Calculated properties

Within rev-vdW-DF2, Ac₄SiGeI₄ (P2/m, No. 10) (+2.4% biaxial strain in the (001) plane) is found to have a longest Ac bond length in the first coordination shell of 3.426 Å and an ε_⊥ (normal to the (001) plane) of -2.055 %.

Pb₃CdSe₂Te₂ (R-3m, No. 166) (+1.5% biaxial strain in the (11-20) plane) was studied in DFT (PBEsol), where its electron effective mass m* equals 0.15 m_e.

V₈CrW (C2/m, No. 12) was studied in MACE-MPA-0 (machine-learned potential), where its lowest optical phonon frequency at Γ (imaginary shown as negative) equals 133.0 1/cm.

Within rVV10, C₂₂H₂₅Br₂NO₂S₂Sn (P-1, No. 2) is found to have a B_0 of 10 GPa.

HfZrCu₂Ga₂ (P-6m2, No. 187) (-1% uniaxial strain along [0001]) was studied in r2SCAN meta-GGA, where its a-axis length equals 4.204 Å, its unit cell dimension c equals 12.68 Å, its mass density equals 9.179 g/cm3, its average nearest-neighbor distance equals 2.574 Å, its smallest first-neighbour distance of copper equals 2.427 Å and its longest Cu bond length in the first coordination shell equals 2.431 Å.

MgLa₂Te₄ (R-3m, No. 166) was studied in optB88-vdW, where its calculated smallest direct gap equals 1.845 eV.

Ag3Al5 (Pmmm) (on the lattice of Ag3Sn5) was studied in optB88-vdW, where its calculated bandgap energy equals 0.0 eV.

Within DFT (PBEsol), NbPt₂Ni (I4/mmm, No. 139) (on the lattice of HfPt2Ni) is found to have an elastic stiffness c13 of 168.7 GPa, an elastic stiffness c33 of 339.5 GPa, an elastic stiffness c44 of 120.5 GPa, a largest on-site spin moment of 0.000 μ_B, a Voigt-Reuss-Hill Poisson ratio ν_VRH of 0.297 and a polycrystalline longitudinal elastic wave velocity v_l of 4.870 km s⁻¹.

NaCaSbCl6 (P312) was studied in DD-RSH-CAM, where its calculated bandgap energy equals 5.4 eV.

CrV₃ (P4/nmm, No. 129) was studied in SevenNet-l3i5 (machine-learned potential), where its elastic stiffness c44 equals 45.25 GPa, its Voigt-Reuss-Hill Poisson ratio ν_VRH equals 0.383, its polycrystalline longitudinal elastic wave velocity v_l equals 6.376 km s⁻¹, its polycrystalline transverse sound velocity equals 2.777 km s⁻¹ and its Debye characteristic temperature from elastic data equals 398.4 K.

Within MS1, PdNi₆Cu₂In₃ (P3m1, No. 156) is found to have a calculated bandgap energy of 0.0 eV.

Within r²SCAN+rVV10, C₈H₉NOS (P-1, No. 2) (at 3 GPa) (remark: doubtful) is found to have an electron effective mass m* of 2.82 m_e.

Within r2SCAN meta-GGA, BaGe₆ (Cmcm, No. 63) is found to have a density of states within about 0.4 eV of the Fermi energy of 0.244 states/eV per atom.

Within BEEF-vdW, SnO2 (I-42d) is found to have a G_H of 5.47 GPa, a Young's modulus (Voigt–Reuss–Hill average) of 14.60 GPa, an elastic stiffness c11 of 31.66 GPa, an elastic stiffness c12 of 3.56 GPa and an elastic stiffness c13 of 12.70 GPa. In experiments on SnO2 (P42/mnm), the shear modulus is 101.7 GPa and the Young's modulus is 263 GPa (298 K).

Within HSEsol, InGa₄AlP₆ (Pmm2, No. 25) is found to have a calculated smallest direct gap of 2.139 eV and a median photon energy of the optical transitions of 5.164 eV.

Se (R-3m, No. 166) (at 8 GPa) was studied in rVV10, where its a-axis length equals 3.255 Å, its unit cell dimension c equals 14.54 Å, its mass density equals 5.896 g/cm3, its average nearest-neighbor distance equals 2.211 Å and its shortest Se–X distance (X any atom) equals 2.211 Å. In the lab, Se (P3121) at ambient pressure shows a density of 4.809 g/cm³ (299 K).

CaAuIn (Pnma, No. 62) was studied in r2SCAN meta-GGA, where its longest In bond length in the first coordination shell equals 2.892 Å.

Ca₂HfBiO₆ (R3, No. 146) (+2% uniaxial strain along [1-100]) was studied in DFT (PBEsol), where its density of states within about 0.2 eV of the Fermi energy equals 0.379 states/eV per atom, its ΔE vs. the undeformed cell equals 2.758 meV per atom and its uniaxial stress (tension positive) equals 3.318 GPa.

Within r²SCAN+D3(BJ), C₄H₃Cl₂NS (P2₁/c, No. 14) (at 1.5 GPa) is found to have an electron effective mass m* of 1.56 m_e.

Ni2GaSnAl (P21/m) was studied in r2SCAN meta-GGA, where its density of states within about 0.4 eV of the Fermi energy equals 0.233 states/eV per atom and its relative energy vs. P2/m ordering equals 6.101 meV per atom.

Cr₅W₄ (P-3m1, No. 164) was studied in PET-OMat-S (machine-learned potential), where its ΔE_f equals 0.1 eV per atom.

Cs₂RbLaF₆ (Fm-3m, No. 225) was studied in HSE06 hybrid DFT, where its mass density equals 3.988 g/cm3, its average nearest-neighbor distance equals 2.597 Å, its a-axis length equals 10.02 Å and its La-site bond length averaged over the 6 nearest neighbours equals 2.311 Å.

La₂Au₃Al₄Ge (P-4m2, No. 115) (-3% uniaxial strain along [100], other dimensions held) was studied in HSE12+SOC, where its density of states within about 0.2 eV of the Fermi energy equals 0.282 states/eV per atom.

Within AM05, ScNbMnFe (P4₂/mmc, No. 131) is found to have a ΔE_f of -0.1 eV per atom.

MgCdY₆Sn₄ (P4/mmm, No. 123) was studied in MACE-MPA-0 (machine-learned potential) (remark: doubtful: the cell is unstable against strain in DFT), where its elastic stiffness c11 equals 37.63 GPa, its elastic stiffness c12 equals 75.54 GPa, its elastic stiffness c13 equals 42.11 GPa, its elastic stiffness c33 equals 60.92 GPa and its elastic stiffness c44 equals -1.95 GPa.

NbIr2Co (Ama2) was studied in RPA@r²SCAN, where its ΔE_f equals -0.5 eV per atom.

Pt₂Ge₃Si (Aem2, No. 39) was studied in r2SCAN meta-GGA, where its cell volume per atom equals 17 Å3/atom.

Within HSE06+D3, ZrS₃ (P2₁/m, No. 11) (-2.25% uniaxial strain along [001]) (remark: doubtful: two programs disagree under rev-vdW-DF2) is found to have an electron effective mass m* of 0.74 m_e.

Within PET-OMat-S (machine-learned potential), HfSn7B4N4 (Cm) is found to have a cell volume per atom of 17 Å3/atom.

Within HSE06 hybrid DFT, Sn₂Zn₄SSe₅ (Cm, No. 8) is found to have a mass density of 4.938 g/cm3, an average nearest-neighbor distance of 2.475 Å, an a-axis length of 13.37 Å, a cell length b of 4.058 Å, a unit cell dimension c of 11.95 Å and a β (conventional cell) of 106.1 °.

Within PBEsol+U+D4, Ca₂SrUO₆ (R-3, No. 148) is found to have an elastic stiffness c33 of 148.6 GPa, an elastic stiffness c44 of 45.64 GPa, a Voigt-Reuss-Hill Poisson ratio ν_VRH of 0.300, a polycrystalline longitudinal elastic wave velocity v_l of 5.564 km s⁻¹, a polycrystalline transverse sound velocity of 2.975 km s⁻¹ and a Debye characteristic temperature from elastic data of 397.9 K.

Ga₂Si₂S₇ (C2/m, No. 12) was studied in DFT (PBEsol), where its lowest optical phonon frequency at Γ (imaginary shown as negative) equals -148.0 1/cm.